Calculated properties

crystal, space group, system, theory, remark, result
CrSeO6, P4/mmm, -, CHGNet 0.3.0 (machine-learned potential), -, atomic volume 12.3 Å³ per atom
NaBeAs, P63/mmc, (10-10)-plane biaxial strain: +1%, r2SCAN, -, calculated minimum direct band gap 1.852 eV
CoZn6Pd, P4/mmm, -, SCAN, -, density of states N(E) averaged over approximately E_F ± 0.2 eV 0.483 states/eV per atom
Ni3PtCu4, P2/m, -, EAM (force field), without LO-TO splitting, highest Γ-point phonon frequency 296 cm⁻¹
HfVO4, C2/m, "(001) biaxial strain, ε_∥ = +2.4%, ε_⊥ = 0", PET-OMat-S (machine-learned potential), -, E_strain 15.50 meV per atom; avg. in-plane stress (+ = tension) 7.252 GPa
HfWSi, P-62m, -, PET-OMat-S (machine-learned potential), -, atomic volume 16.6 Å³ per atom
TiRhPtCu, Pmmm, under 6 GPa pressure, r2SCAN+SOC, -, density of states N(E) averaged over approximately E_F ± 0.2 eV 0.197 states/eV per atom; ⟨v_F⟩ 4.297 10⁵ m/s
Hf3Zr3PtNi, R3, -, r2SCAN, -, density 11.32 g/cc; average nearest-neighbor distance ⟨d_NN⟩ 2.748 Å; cell parameter a 7.614 Å; lattice constant c 9.315 Å; average of the 12 shortest interatomic distances from the Ni site 3.004 Å